CH3CNCH3* dissociation to CH3NCCH2* + H* at the (10-11) surface of ruthenium by harmonic transition-state theory on r2SCAN+rVV10//rev-vdW-DF2 (remark: the same calculation in rev-vdW-DF2 missed its lab check on barriers) -> log10 of the forward rate constant in s⁻¹ (200 °C) 9.9, log10 of the forward rate constant in s⁻¹ (300 °C) 10.4, log10 of the forward rate constant in s⁻¹ (400 °C) 10.8, log10 of the backward rate constant in s⁻¹ (300 °C, per site at unit coverages) 6.2
CH2CH* → CH2C* + H* step on the Si-terminated RhSi(011) slab (MnP prototype, axes b < a < c) by harmonic transition-state theory on optB88-vdW//rev-vdW-DF2 (remark: the same calculation in rev-vdW-DF2 missed its lab check on barriers) -> log10 of the forward rate constant in s⁻¹ (200 °C) -0.7, log10 of the forward rate constant in s⁻¹ (300 °C) 1.6, log10 of the forward rate constant in s⁻¹ (400 °C) 3.2, log10 of the backward rate constant in s⁻¹ (300 °C, per site at unit coverages) 7.7
splitting of CHCHCHC* into co-products CHCHC* and CH* on the (111) face of iridium by harmonic transition-state theory on optB88-vdW//rev-vdW-DF2 (remark: the same calculation in rev-vdW-DF2 missed its lab check on barriers) -> log10 of the forward rate constant in s⁻¹ (200 °C) 3.8, log10 of the forward rate constant in s⁻¹ (300 °C) 5.5, log10 of the forward rate constant in s⁻¹ (400 °C) 6.7, log10 of the backward rate constant in s⁻¹ (300 °C, per site at unit coverages) 3.2
SiH2OC(CH3)(CHC(CH3)(O))* → acac* + SiH2* on Mo(111), acac: acetylacetonate by harmonic transition-state theory on RPBE//rev-vdW-DF2 (remark: the barrier may be too low, as DFT didn't follow the whole path) -> log10 of the forward rate constant in s⁻¹ (200 °C) 10.1, log10 of the forward rate constant in s⁻¹ (300 °C) 10.7, log10 of the forward rate constant in s⁻¹ (400 °C) 11.0, log10 of the backward rate constant in s⁻¹ (300 °C, per site at unit coverages) 5.8
reaction HI* → H* + I* on Sc/Si-terminated ScSi(010) (axes c < a < b) by harmonic transition-state theory on RPBE//rev-vdW-DF2 (remark: the saddle is mainly another motion than the bond's breaking) -> log10 of the forward rate constant in s⁻¹ (200 °C) 11.6, log10 of the forward rate constant in s⁻¹ (300 °C) 11.8, log10 of the forward rate constant in s⁻¹ (400 °C) 11.9, log10 of the reaction probability per collision from the gas (300 °C) -1.3
reaction Co(Cp)* → Co* + (Cp)* on Co/Si-terminated CoSi2(110) by harmonic transition-state theory on rev-vdW-DF2 (remark: this method missed its lab check on barriers) -> log10 of the forward rate constant in s⁻¹ (200 °C) 10.0, log10 of the forward rate constant in s⁻¹ (300 °C) 10.7, log10 of the forward rate constant in s⁻¹ (400 °C) 11.2, log10 of the backward rate constant in s⁻¹ (300 °C, per site at unit coverages) 7.7
scission of surface-bound Si(CH3)3 into surface-bound Si(CH3)2 and CH3 on the Al termination of θ-CuAl2(001) by harmonic transition-state theory on RPBE//rev-vdW-DF2 -> log10 of the forward rate constant in s⁻¹ (200 °C) 1.4, log10 of the forward rate constant in s⁻¹ (300 °C) 3.3, log10 of the forward rate constant in s⁻¹ (400 °C) 4.7, log10 of the backward rate constant in s⁻¹ (300 °C, per site at unit coverages) 2.1
the reaction Mo(NH2)I3* → Mo(NH2)I2* + I* on Mo/N-terminated β-Mo2N(001) by harmonic transition-state theory on optB88-vdW//rev-vdW-DF2 (remark: the same calculation in rev-vdW-DF2 missed its lab check on barriers; the program warned about an electronic state; close to its periodic image, so may depend on the cell's size; further bonds break past the saddle) -> log10 of the forward rate constant in s⁻¹ (200 °C) 10.4, log10 of the forward rate constant in s⁻¹ (300 °C) 10.8, log10 of the forward rate constant in s⁻¹ (400 °C) 11.1
BBB* dissociation to B2* + B* at the (111) surface of rhodium by harmonic transition-state theory on optB88-vdW//rev-vdW-DF2 (remark: the same calculation in rev-vdW-DF2 missed its lab check on barriers) -> log10 of the forward rate constant in s⁻¹ (200 °C) 6.8, log10 of the forward rate constant in s⁻¹ (300 °C) 7.9, log10 of the forward rate constant in s⁻¹ (400 °C) 8.6, log10 of the backward rate constant in s⁻¹ (300 °C, per site at unit coverages) 8.3
the reaction SiH2Br2* → SiHBr2* + H* on Si-terminated tetragonal MoSi2(112) by harmonic transition-state theory on optB88-vdW//rev-vdW-DF2 (remark: the same calculation in rev-vdW-DF2 missed its lab check on barriers) -> log10 of the forward rate constant in s⁻¹ (200 °C) 7.9, log10 of the forward rate constant in s⁻¹ (300 °C) 8.7, log10 of the forward rate constant in s⁻¹ (400 °C) 9.2, log10 of the backward rate constant in s⁻¹ (300 °C, per site at unit coverages) -1.5, log10 of the reaction probability per collision from the gas (300 °C) -3.3
the reaction CF3C(O)O* → CF2C(O)O* + F* on Cu(111) by harmonic transition-state theory on r2SCAN+rVV10//rev-vdW-DF2 (remark: the same calculation in rev-vdW-DF2 missed its lab check on barriers) -> log10 of the forward rate constant in s⁻¹ (200 °C) 0.3, log10 of the forward rate constant in s⁻¹ (300 °C) 2.5, log10 of the forward rate constant in s⁻¹ (400 °C) 4.2, log10 of the backward rate constant in s⁻¹ (300 °C, per site at unit coverages) 6.1
reaction Ni(iPr-amd)2* → Ni(iPr-amd)* + iPr-amd* on Al/Ni-terminated NiAl(110), iPr-amd: N,N'-diisopropylacetamidinate by harmonic transition-state theory on r2SCAN+rVV10//rev-vdW-DF2 (remark: the same calculation in rev-vdW-DF2 missed its lab check on barriers; the barrier may be far too high, as the path may not begin at the reactant's lowest pose; only an estimate, as no saddle converged) -> log10 of the forward rate constant in s⁻¹ (200 °C) 1.5, log10 of the forward rate constant in s⁻¹ (300 °C) 3.6, log10 of the forward rate constant in s⁻¹ (400 °C) 5.1, log10 of the backward rate constant in s⁻¹ (300 °C, per site at unit coverages) -9.1, log10 of the reaction probability per collision from the gas (300 °C) 0.0
the reaction C2H5* → C2H4* + H* on Al-terminated Al3Ta(110) by harmonic transition-state theory on rev-vdW-DF2 (remark: this method missed its lab check on barriers) -> log10 of the forward rate constant in s⁻¹ (200 °C) 0.5, log10 of the forward rate constant in s⁻¹ (300 °C) 2.6, log10 of the forward rate constant in s⁻¹ (400 °C) 4.2, log10 of the backward rate constant in s⁻¹ (300 °C, per site at unit coverages) 9.2
the reaction HCl* + O* → OH* + Cl* on Al/Rh-terminated RhAl(110) by harmonic transition-state theory on rev-vdW-DF2 (remark: this method missed its lab check on barriers; no saddle, as the path falls straight to the products) -> log10 of the forward rate constant in s⁻¹ (200 °C, per site at unit coverages) 12.3, log10 of the forward rate constant in s⁻¹ (300 °C, per site at unit coverages) 12.2, log10 of the forward rate constant in s⁻¹ (400 °C, per site at unit coverages) 12.1, log10 of the backward rate constant in s⁻¹ (300 °C, per site at unit coverages) 4.4
the reaction TiHCpCl2* + H* → TiCpCl2* + H2* on Al-terminated γ-TiAl(110) by harmonic transition-state theory on rev-vdW-DF2 (remark: this method missed its lab check on barriers; only an estimate, as no saddle converged) -> log10 of the forward rate constant in s⁻¹ (200 °C, per site at unit coverages) 2.5, log10 of the forward rate constant in s⁻¹ (300 °C, per site at unit coverages) 4.3, log10 of the forward rate constant in s⁻¹ (400 °C, per site at unit coverages) 5.7, log10 of the backward rate constant in s⁻¹ (300 °C, per site at unit coverages) 8.4
the reaction SiF* + H* → HF* + Si* on Si-terminated IrSi(011) (axes b < a < c) by harmonic transition-state theory on RPBE//rev-vdW-DF2 -> log10 of the forward rate constant in s⁻¹ (200 °C, per site at unit coverages) -7.7, log10 of the forward rate constant in s⁻¹ (300 °C, per site at unit coverages) -4.1, log10 of the forward rate constant in s⁻¹ (400 °C, per site at unit coverages) -1.6, log10 of the backward rate constant in s⁻¹ (300 °C, per site at unit coverages) 7.0